According to r2SCAN+rVV10, Sc2BiTe (R3m) has a minimum scandium–bismuth bond distance d_min of 2.91 Å and a minimum scandium–tellurium bond distance d_min of 2.99 Å.

According to r2SCAN+rVV10, Cs2NaPuCl6 (I4/m) has a minimum plutonium–chlorine bond distance d_min of 2.69 Å, a minimum sodium–chlorine bond distance d_min of 2.70 Å and a minimum cesium–chlorine bond distance d_min of 3.63 Å.

According to r2SCAN+rVV10, CeTeI (Pmmn) has a minimum cerium–iodine bond distance d_min of 3.15 Å and a minimum cerium–tellurium bond distance d_min of 3.17 Å.

At the r2SCAN level, Y5Ru4Cu (P4/mmm) shows a minimum yttrium–ruthenium bond distance d_min of 2.88 Å and a minimum yttrium–copper bond distance d_min of 3.02 Å.

At the r2SCAN level, Ti7V6 (R-3m) shows a d_NN(V–V) of 2.43 Å, a d_NN(Ti–Ti) of 2.49 Å and a minimum titanium–vanadium bond distance d_min of 2.66 Å.

At the r2SCAN+U level, Cr2O3F (Imma) shows a minimum chromium–oxygen bond distance d_min of 1.83 Å and a minimum chromium–fluorine bond distance d_min of 1.97 Å.

According to r2SCAN, ZrNbAl (I4/mmm) has a d_NN(Nb–Nb) of 2.75 Å, a minimum niobium–aluminum bond distance d_min of 2.82 Å and a minimum zirconium–aluminum bond distance d_min of 2.84 Å.

At the r2SCAN level, Ag7Se3S (Cm) shows a minimum silver–sulfur bond distance d_min of 2.49 Å and a minimum silver–selenium bond distance d_min of 2.59 Å.

At the r2SCAN level, CrPd2Pt8 (C2/m) shows a minimum chromium–platinum bond distance d_min of 2.68 Å, a d_NN(Pt–Pt) of 2.72 Å and a minimum palladium–platinum bond distance d_min of 2.75 Å.

At the r2SCAN level, MnPdAu4 (C2/m) shows a d_NN(Au–Au) of 2.79 Å, a minimum manganese–gold bond distance d_min of 2.79 Å and a minimum manganese–palladium bond distance d_min of 2.80 Å.

According to r2SCAN, La2Pd3AuSi4 (P-4m2) has a minimum palladium–silicon bond distance d_min of 2.46 Å, a minimum gold–silicon bond distance d_min of 2.55 Å and a minimum lanthanum–silicon bond distance d_min of 3.27 Å.

According to r2SCAN+U, CoCO3 (Pnma) has a minimum carbon–oxygen bond distance d_min of 1.27 Å and a minimum cobalt–oxygen bond distance d_min of 2.07 Å.

At the r2SCAN level, MgMn2Pd9 (P4/mmm) shows a minimum manganese–palladium bond distance d_min of 2.75 Å, a minimum magnesium–palladium bond distance d_min of 2.76 Å and a d_NN(Pd–Pd) of 2.76 Å.

According to r2SCAN, Ta5VSb2 (P-4m2) has a minimum tantalum–vanadium bond distance d_min of 2.59 Å, a d_NN(Ta–Ta) of 2.62 Å and a minimum tantalum–antimony bond distance d_min of 2.88 Å.

At the r2SCAN level, Pd2ZrSn (P63/mmc) shows a minimum palladium–tin bond distance d_min of 2.70 Å and a minimum palladium–zirconium bond distance d_min of 2.90 Å.

According to r2SCAN+U, RbCu2H3Se2O10 (C2/m) has a minimum hydrogen–oxygen bond distance d_min of 0.97 Å, a minimum selenium–oxygen bond distance d_min of 1.62 Å, a minimum copper–oxygen bond distance d_min of 1.94 Å and a minimum rubidium–oxygen bond distance d_min of 2.84 Å.

At the r2SCAN level, La2Pt4GaAl3 (P-4m2) shows a minimum platinum–aluminum bond distance d_min of 2.49 Å, a minimum platinum–gallium bond distance d_min of 2.57 Å and a minimum lanthanum–platinum bond distance d_min of 3.31 Å.

According to r2SCAN+rVV10, IrVTe4 (Pmn21) has a minimum vanadium–tellurium bond distance d_min of 2.56 Å and a minimum iridium–tellurium bond distance d_min of 2.65 Å.

According to r2SCAN+rVV10, SrSb (P-62m) has a d_NN(Sb–Sb) of 2.89 Å and a minimum strontium–antimony bond distance d_min of 3.35 Å.

At the r2SCAN+rVV10 level, CsCeCdS3 (Cmcm) shows a minimum cadmium–sulfur bond distance d_min of 2.49 Å, a minimum cerium–sulfur bond distance d_min of 2.87 Å and a minimum cesium–sulfur bond distance d_min of 3.51 Å.

According to r2SCAN, NbMoCo6 (P-6m2) has a d_NN(Co–Co) of 2.43 Å, a minimum molybdenum–cobalt bond distance d_min of 2.55 Å and a minimum niobium–cobalt bond distance d_min of 2.55 Å.

At the r2SCAN+rVV10 level, Cu2Sn3Cl8 (C2/m) shows a minimum copper–chlorine bond distance d_min of 2.26 Å and a minimum tin–chlorine bond distance d_min of 2.81 Å.

At the r2SCAN level, Li4Sc3NpSe8 (R-3m) shows a minimum lithium–selenium bond distance d_min of 2.71 Å, a minimum scandium–selenium bond distance d_min of 2.73 Å and a minimum neptunium–selenium bond distance d_min of 2.87 Å.

At the r2SCAN+rVV10 level, Tl3RhO3 (P21/m) shows a minimum rhodium–oxygen bond distance d_min of 2.06 Å and a minimum thallium–oxygen bond distance d_min of 2.34 Å.

According to r2SCAN+U, Cu3ZnF8 (Cm) has a minimum copper–fluorine bond distance d_min of 1.84 Å and a minimum zinc–fluorine bond distance d_min of 1.89 Å.

According to r2SCAN, Na3CdF6 (R-3) has a minimum cadmium–fluorine bond distance d_min of 2.13 Å and a minimum sodium–fluorine bond distance d_min of 2.25 Å.

At the r2SCAN level, SrYPd4In2 (P-6m2) shows a minimum palladium–indium bond distance d_min of 2.73 Å, a minimum yttrium–palladium bond distance d_min of 2.86 Å and a minimum strontium–palladium bond distance d_min of 3.26 Å.

At the r2SCAN+rVV10 level, Fr2LiAsS4 (Cmc21) shows a minimum arsenic–sulfur bond distance d_min of 2.17 Å, a minimum lithium–sulfur bond distance d_min of 2.39 Å and a minimum francium–sulfur bond distance d_min of 3.54 Å.

According to r2SCAN, Ta6PtAl (Pm-3) has a d_NN(Ta–Ta) of 2.57 Å, a minimum tantalum–aluminum bond distance d_min of 2.89 Å and a minimum tantalum–platinum bond distance d_min of 2.89 Å.

According to r2SCAN+U, NiP4O12 (P-1) has a minimum phosphorus–oxygen bond distance d_min of 1.48 Å and a minimum nickel–oxygen bond distance d_min of 1.87 Å.

According to r2SCAN, Zr2RhSi (Amm2) has a minimum rhodium–silicon bond distance d_min of 2.55 Å, a minimum zirconium–silicon bond distance d_min of 2.76 Å and a minimum zirconium–rhodium bond distance d_min of 2.77 Å.

According to r2SCAN+rVV10, Cs2NdTbTe4 (P-3m1) has a minimum terbium–tellurium bond distance d_min of 3.12 Å, a minimum neodymium–tellurium bond distance d_min of 3.18 Å and a minimum cesium–tellurium bond distance d_min of 3.77 Å.